Calculated properties

Crystal  Symmetry  Case  Functional  Result
Ca<sub>2</sub>Na  P-3m1  start: r²SCAN  G0W0@r²SCAN  lifetime of electrons at 2 eV by G0W0 3.1 fs; inelastic mean free path of electrons at 2 eV by G0W0 0.8 nm; lifetime of holes at 2 eV by G0W0 1.5 fs; inelastic mean free path of holes at 2 eV by G0W0 1.1 nm; inelastic mean free path of electrons at 5 eV by G0W0 0.2 nm
Mo<sub>2</sub>BaK<sub>2</sub>O<sub>8</sub>  R-3m  (0001) facet  r²SCAN+rVV10  surface energy 0.43 J/m2